{"formula": "NaIn₃S₅", "sg": "#55", "xc": "r²SCAN shifted to the HSE06 gap", "refractive index at long wavelengths": 2.57, "electronic permittivity": 6.59, "refractive index at 589 nm": 2.77, "birefringence at long wavelengths": 0.010, "birefringence at 589 nm": 0.032, "onset of direct absorption at 1 per μm [eV]": 2.57}
{"formula": "BaAgF4", "sg": "I4/mcm", "xc": "r2SCAN", "mean Bader basin volume (Ag) [Å³]": 17.6, "mean Bader basin volume (Ba) [Å³]": 23.6, "mean Bader basin volume (F) [Å³]": 15.7}
{"formula": "Sr₂Zn₃Ga₅", "sg": "#72", "xc": "r2SCAN", "field gradient Vzz (Sr) [×10²¹ V/m²]": 2.49, "field gradient's asymmetry (Sr)": 0.04, "quadrupole coupling size (Sr) [MHz]": 18.4, "highest NQR line (Sr) [MHz]": 3.06}
{"formula": "Yb2Sn2O7", "sg": "Fd-3m", "xc": "HSE06", "calculated least direct gap [eV]": 4.08}
{"formula": "Ba₂InNpO₆", "sg": "#225", "xc": "r2SCAN", "sizes of spin moments (with spin-orbit coupling, Np) [μB]": 1.67}
{"formula": "La2Ag6Al3", "sg": "P-62m", "xc": "r2SCAN", "colour CIELAB (L*)": 82, "colour CIELAB (a*)": 5, "colour CIELAB (b*)": 5, "colour CIELAB (C*)": 7}
{"formula": "Rb₃LuP₂S₈", "sg": "#4", "xc": "r²SCAN+rVV10", "field gradient Vzz (Lu) [×10²¹ V/m²]": -12.5, "field gradient's asymmetry (Lu)": 0.39, "quadrupole coupling size (Lu) [MHz]": 1057, "highest NQR line (Lu) [MHz]": 223}
{"formula": "Ti4AlCN2", "sg": "P63/mmc", "xc": "r2SCAN", "elastic constant (C11) [GPa]": 422, "elastic constant (C12) [GPa]": 85.0, "elastic constant (C13) [GPa]": 111, "elastic constant (C33) [GPa]": 380, "elastic constant (C44) [GPa]": 157}
{"formula": "C₁₂H₆CdF₂N₂O₄", "sg": "#15", "xc": "r²SCAN+rVV10", "distance to the next valence band [eV]": 0.00}
{"formula": "Rb₂NaAlSb₂", "sg": "#72", "xc": "r²SCAN+rVV10 shifted to the HSE06 gap", "refractive index at long wavelengths": 2.66, "electronic permittivity": 7.06, "refractive index at 589 nm": 3.36, "birefringence at long wavelengths": 0.166, "birefringence at 589 nm": 0.288, "onset of direct absorption at 1 per μm [eV]": 2.07}
{"formula": "LaIrAl₂", "sg": "#63", "xc": "r2SCAN", "volume [Å³ per atom]": 21}
{"formula": "In₈Ga", "sg": "#139", "xc": "r2SCAN", "states at the Fermi level [per eV per atom]": 0.38}
{"formula": "Bi₂MoSbO₈", "sg": "#65", "xc": "r²SCAN+U", "electron effective mass [electron masses]": 0.94}
{"formula": "LaNi4CuGa2", "sg": "R-3m", "xc": "r2SCAN", "width of hyperbolic range [eV]": 0.00, "mean interband ε2 from 800 to 2500 nm": 44}
{"formula": "Zr₃RhCu₂", "sg": "#65", "xc": "r2SCAN", "volume [Å³ per atom]": 17}
{"formula": "beta-krypton difluoride", "xc": "HSE06", "calculated band gap [eV]": 4.8}
{"formula": "Ru2Rh4Pd", "sg": "R-3m", "xc": "r2SCAN", "resistivity times mean free path along worst axis [×10⁻¹⁶ Ω m²]": 8.25}
{"formula": "AgSnBr₃", "sg": "#11", "xc": "r²SCAN+rVV10", "formation energy [eV per atom]": -0.7}
{"formula": "Rb₃CoRh₂Se₆", "sg": "#12", "xc": "HSE06", "calculated least direct gap [eV]": 1.87, "calculated band gap with spin-orbit coupling [eV]": 1.75}
{"formula": "U₃Co₇B₂", "sg": "#194", "xc": "r2SCAN", "mean Bader charge (U) [e]": 1.06, "mean Bader charge (Co) [e]": -0.34, "mean Bader charge (B) [e]": -0.42}
{"formula": "ZrPdAuZn", "sg": "#216", "xc": "r2SCAN", "states at the Fermi level [per eV per atom]": 0.58}
{"formula": "NdNi₁₂B₆", "sg": "#36", "xc": "r2SCAN", "nearest neighbours (Ni–B) [Å]": 1.98, "nearest neighbours (Nd–B) [Å]": 3.02}
{"formula": "LaIr₃Pd₂", "sg": "#191", "xc": "r2SCAN", "wavelength (dip in reflectance) [nm]": 400, "reflectance (dip in reflectance) [%]": 53}
{"formula": "Sr₂MnScO₆", "sg": "#225", "xc": "r²SCAN+U", "magnetisation [T]": 0.38, "spin polarisation at Fermi level [%]": -99}